{"formula": "Li2YbGeOS3", "sg": "Cm", "xc": "r²SCAN", "per-atom electron population of the occupied Ge(4p) states": 1.3, "normalized first moment of the occupied Ge 4p projected density of states about the VBM [eV]": -6.51, "per-atom electron population of the occupied O(2p) states": 5.1, "normalized first moment of the occupied O 2p projected density of states about the VBM [eV]": -5.75, "per-atom electron population of the occupied S(3p) states": 4.8, "normalized first moment of the occupied S 3p projected density of states about the VBM [eV]": -4.63}
{"formula": "Ta2Nb5Mo", "sg": "I4/mmm", "xc": "r²SCAN", "per-atom electron population of the occupied Ta(5d) states": 3.9, "Ta 5d-band center vs. EF (occupied states) [eV]": -1.68, "per-atom electron population of the occupied Nb(4d) states": 4.3, "Nb 4d-band center vs. EF (occupied states) [eV]": -1.76, "per-atom electron population of the occupied Mo(4d) states": 5.3, "Mo 4d-band center vs. EF (occupied states) [eV]": -1.83}
{"formula": "Ba4BiSbO", "sg": "Cmcm", "xc": "r²SCAN+rVV10", "per-atom electron population of the occupied Ba(5p) states": 5.9, "normalized first moment of the occupied Ba 5p projected density of states about the VBM [eV]": -13.44, "per-atom electron population of the occupied Bi(6s) states": 1.8, "normalized first moment of the occupied Bi 6s projected density of states about the VBM [eV]": -9.41, "per-atom electron population of the occupied Bi(6p) states": 4.8, "normalized first moment of the occupied Bi 6p projected density of states about the VBM [eV]": -0.92}
{"formula": "Tl2InI3", "sg": "Immm", "xc": "r²SCAN+rVV10", "per-atom electron population of the occupied Tl(6s) states": 2.0, "normalized first moment of the occupied Tl 6s projected density of states about the VBM [eV]": -4.73, "per-atom electron population of the occupied Tl(6p) states": 0.9, "per-atom electron population of the occupied In(5s) states": 1.9, "normalized first moment of the occupied In 5s projected density of states about the VBM [eV]": -3.02, "per-atom electron population of the occupied In(5p) states": 1.0}